HSE gives WTi3Si4 in Pmm2 (remark: doubtful: it includes the strain energy of another functional's geometry) an E$_f$ of -0.40 eV/atom.

LDA gives SrPdGe3 in I4mm an E$_f$ of -0.64 eV/atom.

optB86b-vdW predicts that Zr$_3$MoRu$_2$Si$_3$ in Amm2, No. 38 has an E$_f$ of -0.87 eV/atom.

optB88-vdW predicts that RbCN in Pmmn, No. 59 has an E$_f$ of -0.42 eV/atom. In experiments on RbCN (Fm-3m), the formation enthalpy is -117 kJ/mol (298.15 K).

HSE gives Ru$_5$TiSi$_4$ in P4/mmm, No. 123 (remark: doubtful: it includes the strain energy of another functional's geometry) an E$_f$ of -0.88 eV/atom.

SevenNet-l3i5 (machine-learned potential) gives C15 TaCo$_2$ an E$_f$ of -0.26 eV/atom.

r²SCAN predicts that ScRhAu$_4$ in C2/m, No. 12 has an E$_f$ of -0.42 eV/atom.

rVV10 predicts that AuTeH in P-1 has an E$_f$ of 0.02 eV/atom.

rev-vdW-DF2 gives Hf$_3$ZrCN$_3$ in Immm, No. 71 (remark: doubtful: it includes the strain energy of another functional's geometry) an E$_f$ of -1.83 eV/atom.

vdW-DF-C09 predicts that La$_2$AgAu in Amm2, No. 38 (remark: doubtful: it includes the strain energy of another functional's geometry) has an E$_f$ of -0.48 eV/atom.

HSE gives Mg$_3$ZnSe$_3$Te in Cm, No. 8 an E$_f$ of -1.17 eV/atom.

HSE predicts that Ga$_3$BNSb$_3$ in Cm, No. 8 has an E$_f$ of 0.15 eV/atom.

GGA-PBEsol predicts that Pb3HgS4 in P4/mmm has an E$_f$ of -0.41 eV/atom.

GGA-PBEsol predicts that Ir$_2$RhAl$_3$ in Cmmm, No. 65 has an E$_f$ of -0.98 eV/atom.

r²SCAN gives Pt$_2$Co$_4$AlGa$_5$ in I4/mmm, No. 139 an E$_f$ of -0.34 eV/atom.

SCAN predicts that Fr2KScI6 in Fm-3m, No. 225 (remark: doubtful: it includes the strain energy of another functional's geometry) has an E$_f$ of -1.75 eV/atom.

rev-vdW-DF2 predicts that AuGaSTe in I2$_1$2$_1$2$_1$, No. 24 has an E$_f$ of -0.24 eV/atom.

GGA-PBEsol gives ScGa$_2$AlN$_4$ in Cmmm, No. 65 an E$_f$ of -0.92 eV/atom.

AM05 predicts that ZrTa$_2$Ru$_6$In$_3$ in Cmmm, No. 65 (remark: doubtful: it includes the strain energy of another functional's geometry) has an E$_f$ of -0.33 eV/atom.

PET-OMat-S (machine-learned potential) predicts that Cd$_3$Sn$_3$S$_4$Se$_2$ in P3m1, No. 156 has an E$_f$ of -0.45 eV/atom.

r²SCAN gives GaIn$_3$As$_2$BiSb in Cm, No. 8 an E$_f$ of -0.25 eV/atom.

vdW-DF2 predicts that TaW4Nb in Cmm2 has an E$_f$ of -0.03 eV/atom.

r²SCAN predicts that Y$_3$PtAl$_3$Sn$_2$ in P-62m, No. 189 has an E$_f$ of -0.88 eV/atom.

GGA-PBEsol gives BaSrZnAg in F-43m, No. 216 an E$_f$ of -0.16 eV/atom.